compound, system, method, remark, result
pseudomorphic Al overlayer on Pd(111), -, r2SCAN+rVV10, -, in-plane biaxial strain relative to the film's own bulk fcc (111) (positive = tensile) -2.5 %
elementary step BH2N(C(CH3)(NCH(CH3)2))(CH(CH3)2)* → BH2* + iPr-AMD* over Cu(111), "iPr-amd: N,N'-diisopropylacetamidinate", optB88-vdW//rev-vdW-DF2, the same calculation in rev-vdW-DF2 missed its lab check, barrier height from the adsorbed reactant to the transition state 1.18 eV; ETS relative to the gas-phase reactant 0.04 eV
homoepitaxial Mg adatom on Mg(0001), -, transition-state theory on RPBE with r2SCAN+rVV10's prefactor, "the same calculation in r2SCAN+rVV10 missed its lab check on barriers; only a scale, as the barrier is under 3 kT", "surface-diffusion hop rate per path, lowest-barrier direction, 25 °C 1.2e+12 s⁻¹; surface-diffusion hop rate per path, lowest-barrier direction, 100 °C 1.4e+12 s⁻¹; surface-diffusion hop rate per path, lowest-barrier direction, 250 °C 1.6e+12 s⁻¹; surface-diffusion hop rate per path, lowest-barrier direction, 400 °C 1.7e+12 s⁻¹"
zinc-blende Si0.5Ge0.5, "interstitial Cu, an ordered alloy, charge 0, spin 1/2, about Td symmetry, nucleus: Si with 4 Ge at 2.40 Å, 4.61 Å from the atom with the most spin, mean of 12 alike", HSE06, probably depends on the cell's size, ∫(ρ↑ − ρ↓) dV over the atom's Voronoi cell 0.013 electrons; spin-up minus spin-down p occupation in the atom's PAW sphere 0.003 electrons
gaseous WCl2, -, ωB97M-V//PBE0-D3(BJ), a ground state's spin is unsure, "ground-state spin multiplicity, M = 2S + 1 5"
an adatom of Sn on free-standing monolayer 2H-MoTe2, -, rev-vdW-DF2, its spin or shape changed in this method; such values missed their lab check, transition level ε(0/−) measured from the VBM 1.33 eV; transition level ε(0/−) measured down from the CBM -0.22 eV; (0/-1) transition level referenced to vacuum -3.75 eV
Cl in place of one Mo atom 1.7 Å below the Si-terminated hexagonal MoSi2(10-11) surface, Cl relaxes off the site, r2SCAN+rVV10 on rescaled rev-vdW-DF2 geometries, "the same calculation in rev-vdW-DF2 missed its lab check on pure metals; a host atom moved far off its site; metastable, as a structure with a displaced host atom lies lower; reference state: a host atom moved far off its site", E_segr from a like site at 4.6 Å depth to this site (negative if exothermic) -3.80 eV
H2O2 on chlorinated rutile TiO2(110) (2.6 terminal Cl and 2.6 bridging Cl per nm²), "coverage 0.87 × 10¹⁴ cm⁻², molecular state", rev-vdW-DF2//r2SCAN+rVV10, "not checked against measurements; depends on the slab's thickness; at best metastable, as a reacted form is lower in r2SCAN+rVV10", adsorption energy (negative if bound) -1.14 eV
cleavage of the C2H3–O bond in gas-phase CH2CHO, parent molecule: vinoxy radical, r2SCAN-D4//ωB97X-D3(BJ), not checked against measurements, 0 K bond dissociation energy 5.55 eV
"the aqueous conversion of [YF2(H2O)6]⁺ (dodecahedral, singlet) to [YF2(H2O)7]⁺ (capped square antiprismatic, singlet)", balanced by liquid water, PBE0-D3(BJ)/SMD//B3LYP-D4 with no outer waters, not checked against measurements, change in standard Gibbs free energy at 25 °C 24.5 kJ mol⁻¹
aqueous cleavage of the Ge-Si bond of Ge(OSiH3)2(SiH3)-SiH3 (a cluster model of SiGe under its native oxide) by F⁻, "3 additional explicit water molecules, 1 M etchant, associative pathway, not the lowest path found", r2SCAN-D4/SMD//B3LYP-D4, "this method missed its lab check; rough, as a constrained structure stands in for a saddle; ωB97M-V's barriers for Ge and SiGe are far above those from measured etch rates", "free energy of activation ΔG_act (25 °C, max. rise from reactants or any prior minimum) 135.6 kJ mol⁻¹"
perovskite-phase SrTiO3 with 1 tungsten substituted for titanium and 1 strontium vacancy for every 4 formula units, "minimum-energy configuration among those examined, symmetry P1, at zero applied stress", r2SCAN+rVV10, not checked against measurements, O contribution to the valence band maximum 0.97; CBM Ti fraction 0.44; CBM W fraction 0.44; CBM O fraction 0.11